Compound & Symmetry & Functional & Remark & Result \\
\hline
Na$_{3}$InCl$_{6}$ & R$\bar{3}$, No. 148 & DFT-PBEsol & without LO-TO splitting & highest Γ-point phonon frequency 274 cm-1 \\
CuGaSi$_{2}$O$_{6}$ & R3, No. 146 & DFT-PBEsol & - & lowest ω$_{opt}$(Γ) (< 0 if imaginary) 101.7 cm-1 \\